Simulation summary

Formula & System & Theory & Remark & Site-to-site standard deviation of the vertical transition level (0 → +1) relative to the valence band maximum [eV] & Site-to-site standard deviation of the vertical transition level (0 → -1) relative to the valence band maximum [eV] & Site-to-site standard deviation of the vertical transition level (-1 → 0) relative to the valence band maximum [eV] \\
\hline
amorphous Ta2O5 & N on O's site & HSE06 hybrid DFT & this method missed its lab check; a learned potential made the glass & 0.28 & 0.28 & 0.21 \\